Simulation summary

Within r2SCAN+rVV10, KC$_6$HO$_4$Cl$_2$·2H$_2$O in P2$_1$/c, No. 14 is found to have a formation energy from the elements of -0.82 eV/atom.

GaNiSm$_3$S$_7$ in P6$_3$, No. 173 was studied in r²SCAN, where its d$_{NN}$(Ga–S) equals 2.24 Å, its d$_{NN}$(Ni–S) equals 2.44 Å and its d$_{NN}$(Sm–S) equals 2.80 Å.

Within r²SCAN, Fe$_2$Mn in Cmcm, No. 63 is found to have an interband imaginary permittivity ε″ at 0.5 eV of 39, an interband imaginary permittivity ε″ at 0.75 eV of 22, an interband imaginary permittivity ε″ at 1 eV of 15, an interband imaginary permittivity ε″ at 1.25 eV of 17, an interband imaginary permittivity ε″ at 1.5 eV of 17 and an interband imaginary permittivity ε″ at 2 eV of 17.

PtCsTeO$_6$ in P312, No. 149 was studied in r²SCAN, where its site-resolved magnetic moment (Pt) equals 0.30 Bohr magnetons.

Within r2SCAN+rVV10, Nb$_4$AlTe$_4$Se$_4$ in F$\bar{4}$3m, No. 216 is found to have an average Bader volume of Al of 8.0 Å^3, an average Bader volume of Nb of 15.0 Å^3, an average Bader volume of Te of 36.1 Å^3 and an average Bader volume of Se of 29.6 Å^3.

wurtz-stannite SnCdAg$_2$S$_4$ was studied in r2SCAN+rVV10, where its bulk-to-shear modulus ratio equals 4.58, its longitudinal speed of sound equals 3.92 km s⁻¹, its transverse speed of sound equals 1.61 km s⁻¹, its v$_m$ equals 1.82 km s⁻¹, its T$_D$ equals 188 K and its minimum lattice thermal conductivity equals 0.47 W/(m·K).

Ga$_2$Sc$_2$La$_2$O in I4/mmm, No. 139 was studied in r²SCAN, where its compression modulus equals 64 GPa.

Al$_2$GaPd$_8$ in Immm, No. 71 was studied in r²SCAN, where its average volume per atom equals 14.8 A^3/atom.